{"formula": "Sc₆SiTe₃Se₂", "sg": "No. 12", "xc": "r²SCAN", "Re(ε) at 633 nm": 4.5, "imaginary part of the dielectric constant at a wavelength of 633 nm": 7.5}
{"formula": "YbTaRu₂", "sg": "No. 123", "xc": "r²SCAN", "Re(ε) at 633 nm": 9.0, "imaginary part of the dielectric constant at a wavelength of 633 nm": 26}
{"formula": "CoNi₄Zn", "sg": "No. 123", "xc": "r²SCAN", "Re(ε) at 633 nm": -12, "imaginary part of the dielectric constant at a wavelength of 633 nm": 19}
{"formula": "La2Pd4Zn3", "sg": "Cmce", "xc": "r²SCAN", "Re(ε) at 633 nm": -1.5, "imaginary part of the dielectric constant at a wavelength of 633 nm": 17}